DFT results

When a trivalent silicon defect bonded to three Si atoms near the interface of HfO2/SiO2 on Si(001) (0.4 Å into the Si from interface 1, the upper (001) face of Si against SiO2, total charge +1, reaction: Si-H + H on an anion → bare Si + H2) is calculated with r2SCAN + transition-state theory with a kT/h prefactor (remark: one path at one site in one model; the reactants have a lower arrangement; the same calculation in HSE06 missed its lab check), the log10 of the zero-point-energy-corrected forward reaction frequency in Hz (s⁻¹) at 125 °C is 2.4 and the log10 of the zero-point-energy-corrected forward reaction frequency in Hz (s⁻¹) at 400 °C is 6.9.
We ran HSE06 + transition-state theory with a kT/h prefactor on a regular Si-O bond near the interface of SiO2 on Si0.75Ge0.25(001) strained to Si (0.6 Å into the Si0.75Ge0.25 from interface 1, total charge 0, reaction: Si-O + H2O → Si-OH + H-O) (remark: one path at one site in one model; not checked against measurements) and found that its log10 of the zero-point-energy-corrected forward reaction frequency in Hz (s⁻¹) at 125 °C is -5.2 and its log10 of the zero-point-energy-corrected forward reaction frequency in Hz (s⁻¹) at 400 °C is 2.4.
When normal Ge-Ge bond near the interface between Ge(001) and GeO2 (1.1 Å into the Ge from interface 1, total charge 0, reaction: among the atoms of Ge-Ge + NH3, a step that breaks Ge-Ge, Ge-Ge, Ge-N and N-H and forms Ge-H, Ge-N and Ge-H) is calculated with HISS + transition-state theory with a kT/h prefactor (remark: one path at one site in one model; a more direct path may be much lower; not checked against measurements), the log10 of the zero-point-energy-corrected forward reaction frequency in Hz (s⁻¹) at 125 °C is -27.2, the log10 of the zero-point-energy-corrected forward reaction frequency in Hz (s⁻¹) at 400 °C is -10.6, the log10 of the ZPE-corrected reverse rate constant in s⁻¹ at 125 °C is 6.2 and the log10 of the ZPE-corrected reverse rate constant in s⁻¹ at 400 °C is 9.1.
When regular Al-O bond near the a-Al2O3/a-InGa3Zn2O8 interface (0.8 Å into the amorphous Al2O3 from interface 2, total charge 0, reaction: Al-O + H2 → Al-H + H-O) is calculated with HSE06 + transition-state theory with a kT/h prefactor (remark: one path at one site in one model; not checked against measurements), the log10 of the zero-point-energy-corrected forward reaction frequency in Hz (s⁻¹) at 125 °C is 9.4 and the log10 of the zero-point-energy-corrected forward reaction frequency in Hz (s⁻¹) at 400 °C is 11.1.
When regular O site near the interface between amorphous InGaZnO4 and amorphous SiO2 on top of it, model 2 (1.8 Å into the amorphous SiO2 from interface 2, total charge +1, reaction: O-H → H on another O, sought towards the channel's middle) is calculated with r2SCAN + transition-state theory with a kT/h prefactor (remark: one path at one site in one model; not checked against measurements), the log10 of the zero-point-energy-corrected forward reaction frequency in Hz (s⁻¹) at 125 °C is 2.9 and the log10 of the zero-point-energy-corrected forward reaction frequency in Hz (s⁻¹) at 400 °C is 7.2.
We ran HSE06 + transition-state theory with a kT/h prefactor on O vacancy in the vicinity of the a-InGaZn4O7/a-HfO2 interface (0.8 Å into the amorphous HfO2 from interface 2, total charge +2, reaction: H in the O vacancy + H on a nearby anion → the vacancy + H2) (remark: one path at one site in one model; the reactants have a lower arrangement; not checked against measurements) and found that its log10 of the zero-point-energy-corrected forward reaction frequency in Hz (s⁻¹) at 125 °C is 10.9 and its log10 of the zero-point-energy-corrected forward reaction frequency in Hz (s⁻¹) at 400 °C is 12.0.
When defect-free O site near the all-amorphous interface of HfO2 on InGaZnO4 (0.9 Å into the amorphous InGaZnO4 from interface 2, total charge +1, reaction: O-H → H on another O, sought towards the channel's middle) is calculated with HSE06 + transition-state theory with a kT/h prefactor (remark: one path at one site in one model; not checked against measurements), the log10 of the zero-point-energy-corrected forward reaction frequency in Hz (s⁻¹) at 125 °C is 2.1, the log10 of the zero-point-energy-corrected forward reaction frequency in Hz (s⁻¹) at 400 °C is 6.7, the log10 of the ZPE-corrected reverse rate constant in s⁻¹ at 125 °C is 4.4 and the log10 of the ZPE-corrected reverse rate constant in s⁻¹ at 400 °C is 8.1.
When a threefold-coordinated Si atom with one dangling bond and three Si neighbours, near the interface between Al2O3 and Si(001) (0.9 Å into the Si from interface 1, the upper (001) face of Si against Al2O3, total charge 0, reaction: Si-H + H2O → Si-OH + H2) is calculated with RPBE + transition-state theory with a kT/h prefactor (remark: one path at one site in one model; a route with other bond changes is lower; not checked against measurements), the log10 of the zero-point-energy-corrected forward reaction frequency in Hz (s⁻¹) at 125 °C is -3.8, the log10 of the zero-point-energy-corrected forward reaction frequency in Hz (s⁻¹) at 400 °C is 3.3, the log10 of the ZPE-corrected reverse rate constant in s⁻¹ at 125 °C is -7.9 and the log10 of the ZPE-corrected reverse rate constant in s⁻¹ at 400 °C is 0.8.
We ran HSE06 + transition-state theory with a kT/h prefactor on O vacancy in the vicinity of the a-In3GaZn2O8/a-HfO2 interface (2.9 Å into the amorphous In3GaZn2O8 from interface 1, total charge +1, reaction: H in the O vacancy → the vacancy + H on a nearby anion) (remark: one path at one site in one model; not checked against measurements) and found that its log10 of the zero-point-energy-corrected forward reaction frequency in Hz (s⁻¹) at 125 °C is -1.5 and its log10 of the zero-point-energy-corrected forward reaction frequency in Hz (s⁻¹) at 400 °C is 4.6.
When an ordinary C–C bond in the vicinity of the interface of SiO2 with the polar surfaces of 4H-SiC (model 4) (1.1 Å into the 4H-SiC from interface 1, the Si face, (0001), of 4H-SiC against SiO2, total charge 0, reaction: C-C + H2 → C-H + H-C) is calculated with RPBE + transition-state theory with a kT/h prefactor (remark: one path at one site in one model; not checked against measurements), the log10 of the zero-point-energy-corrected forward reaction frequency in Hz (s⁻¹) at 125 °C is -33.1, the log10 of the zero-point-energy-corrected forward reaction frequency in Hz (s⁻¹) at 400 °C is -14.1, the log10 of the ZPE-corrected reverse rate constant in s⁻¹ at 125 °C is -25.0 and the log10 of the ZPE-corrected reverse rate constant in s⁻¹ at 400 °C is -9.3.
We ran HSE06 + transition-state theory with a kT/h prefactor on O vacancy in the vicinity of the a-SiO2/a-ZrO2 interface (5.4 Å into the amorphous SiO2 from interface 1, total charge 0, reaction: Si-Si + H2 → Si-H + H-Si) (remark: one path at one site in one model; may include a change elsewhere in the stack; not checked against measurements) and found that its log10 of the zero-point-energy-corrected forward reaction frequency in Hz (s⁻¹) at 125 °C is -17.5, its log10 of the zero-point-energy-corrected forward reaction frequency in Hz (s⁻¹) at 400 °C is -4.9, its log10 of the ZPE-corrected reverse rate constant in s⁻¹ at 125 °C is -15.9 and its log10 of the ZPE-corrected reverse rate constant in s⁻¹ at 400 °C is -3.9.
We ran HSE06 + transition-state theory with a kT/h prefactor on O vacancy in the vicinity of the a-Al2O3/a-HfO2 interface (0.1 Å into the amorphous Al2O3 from interface 1, total charge 0, reaction: the O vacancy + H2 → 2 H on its cations) (remark: one path at one site in one model; more than one step, with one saddle converged; a lower spin state wasn't relaxed; not checked against measurements) and found that its log10 of the zero-point-energy-corrected forward reaction frequency in Hz (s⁻¹) at 125 °C is 0.6, its log10 of the zero-point-energy-corrected forward reaction frequency in Hz (s⁻¹) at 400 °C is 5.8, its log10 of the ZPE-corrected reverse rate constant in s⁻¹ at 125 °C is -14.4 and its log10 of the ZPE-corrected reverse rate constant in s⁻¹ at 400 °C is -3.0.